[PBEsol] cubic perovskite RbSnI3: longitudinal wave speed cL in a polycrystal = 2.596 km s⁻¹, S-wave velocity of the polycrystalline material = 1.361 km s⁻¹, ΘD (elastic) = 126.1 K
[PET-OMat-S (machine-learned potential)] cubic Au [Fm-3m, #225]: longitudinal wave speed cL in a polycrystal = 2.722 km s⁻¹, S-wave velocity of the polycrystalline material = 0.389 km s⁻¹, ΘD (elastic) = 50.63 K [experiment: longitudinal speed of sound 3.24 km/s (approximate), transverse speed of sound 1.194 km/s, Debye temperature 170 K (fcc)]
[PET-OMat-S (machine-learned potential)] cubic Ni4TiAl3 [Im-3m, #229], cell parameters taken from Ni4Al3Sn: longitudinal wave speed cL in a polycrystal = 5.788 km s⁻¹, S-wave velocity of the polycrystalline material = 3.001 km s⁻¹, ΘD (elastic) = 425.4 K
[SevenNet-0 (machine-learned potential)] cubic BaSrRu2O6 [Fm-3m, #225]: longitudinal wave speed cL in a polycrystal = 5.653 km s⁻¹, S-wave velocity of the polycrystalline material = 2.818 km s⁻¹, ΘD (elastic) = 400.0 K